DFT results

When Ta2S5 [Cmmm] is calculated with PBEsol, the density of states within about 0.2 eV of the Fermi energy is 0.530 states/eV per atom.

We ran PBE+U on Ba3YFeO6 [R-3c] and found that its ΔHf is -2.96 eV atom⁻¹.

When GaAlO3 [R3c] (at 5 GPa) is calculated with rev-vdW-DF2, the mean atomic volume is 9.1 Å³/atom.

When a 2D sheet of arsenic(III) sulfide (As2S3) (uniaxial strain of -1% in the sheet plane, transverse to the shortest primitive vector) is calculated with PBEsol, the ionization potential is 5.59 eV.

We ran PBEsol on Hf2Zr3O10 [I4/mmm] (remark: doubtful) and found that its hole conductivity effective mass (directional harmonic mean) is 0.718 m_0.

When Pb2ZrNbO6 [R3m] is calculated with PBEsol, the density of states within about 0.2 eV of the Fermi energy is 0.391 states/eV per atom.

We ran RPBE on LaScAl2O6 [P4/mmm] and found that its mean atomic volume is 10.6 Å³/atom.

When barium iron niobate (Ba2FeNbO6) [P4/mmm] (input structure in space group P4/mmm) is calculated with SCAN (remark: not the ground state), the calculated band gap Eg is 0.00 eV.

When Zr3Mo3GaSn [R3] is calculated with RPBE (remark: doubtful: it includes the strain energy of another functional's geometry), the ΔHf is -0.08 eV atom⁻¹.

We ran r²SCAN on ordered In0.75Ga0.25Te0.5Se0.5 [F222] (+2% [001] uniaxial strain) and found that its mean atomic volume is 30.4 Å³/atom.

We ran PBEsol on Ti3SeS2 [Cm] and found that its smallest first-neighbour distance of sulfur is 2.423 Å and its longest S bond length in the first coordination shell is 2.506 Å.

When W5Mo2 [C2/m] (-2.4% (010) biaxial strain, out-of-plane dimension fixed) is calculated with MACE-MPA-0 (machine-learned potential), the strain energy is 51.22 meV/atom and the average in-plane stress (tensile positive) is -23.29 GPa.

We ran r2SCAN+D3(BJ)-ATM+SOC on ScB5N6 [P3m1] and found that its ΔHf is -0.83 eV atom⁻¹.

We ran LDA on IrPd3 [P-6m2] (P = 6 GPa) and found that its lattice parameter a is 2.691 Å, its c-axis length is 17.65 Å, its mass per unit volume is 15.35 g/cm^3, its avg. NN distance rNN is 2.684 Å, its smallest first-neighbour distance of palladium is 2.678 Å and its longest Pd bond length in the first coordination shell is 2.715 Å.

We ran PBE on ordered Cd0.5Zn0.5Sc2O4 [F-43m] (remark: doubtful: it includes the strain energy of another functional's geometry) and found that its ΔHf is -2.86 eV atom⁻¹.

When SbGa2N3 [P3m1] is calculated with WC (remark: doubtful: it includes the strain energy of another functional's geometry), the ΔHf is -0.22 eV atom⁻¹.